[N12] NbO in Pm-3m, [111] axis strained by +1%, remaining dimensions unchanged: lowest Γ-point phonon frequency excluding acoustic modes (imaginary reported as negative) = 180.4 cm^-1
[PET-OMat-S (machine-learned potential)] La2MnO2 in I4/mmm (remark: not the ground state; doubtful: it relaxed to a cell whose proportions differ from the given one's by over 8%): lowest Γ-point phonon frequency excluding acoustic modes (imaginary reported as negative) = 90.46 cm^-1
[PBEsol] CoGeHf in P4/nmm: lowest Γ-point phonon frequency excluding acoustic modes (imaginary reported as negative) = 93.77 cm^-1
[r²SCAN] HI2Rb in I4/mcm, in the unit cell of CsHI2: lowest Γ-point phonon frequency excluding acoustic modes (imaginary reported as negative) = 20.73 cm^-1, average high-frequency dielectric constant = 2.923, long-wavelength refractive index n∞ averaged over polarisation directions = 1.710, birefringence (ne − no) = -0.227
[MACE-MPA-0 (machine-learned potential)] IK2O6Y in Fm-3m, (001) plane strained biaxially by +3%: lowest Γ-point phonon frequency excluding acoustic modes (imaginary reported as negative) = 95.28 cm^-1
[r²SCAN] Al2GaIn3Sb6 in Pmm2: lowest Γ-point phonon frequency excluding acoustic modes (imaginary reported as negative) = 37.84 cm^-1
[HSE06] AsCl6K2Tl in R3, +1.6% biaxial strain parallel to (11-20), zero out-of-plane strain: lowest Γ-point phonon frequency excluding acoustic modes (imaginary reported as negative) = 26.55 cm^-1
[PBEsol] F6InNaRb2 in I4/m, (110) plane strained biaxially by +1.2% (remark: doubtful: the cell may not be fully relaxed): lowest Γ-point phonon frequency excluding acoustic modes (imaginary reported as negative) = 11.91 cm^-1
[optB88-vdW] AuInIrZr in F-43m: lowest Γ-point phonon frequency excluding acoustic modes (imaginary reported as negative) = 60.74 cm^-1
[optB88-vdW] C15 Cr2Ta: lowest Γ-point phonon frequency excluding acoustic modes (imaginary reported as negative) = 146.8 cm^-1
[r²SCAN+D3(BJ)] Al2S4Zn in R-3m: lowest Γ-point phonon frequency excluding acoustic modes (imaginary reported as negative) = 56.67 cm^-1
[r²SCAN] Al4NAs2P in P3m1: lowest Γ-point phonon frequency excluding acoustic modes (imaginary reported as negative) = 59.85 cm^-1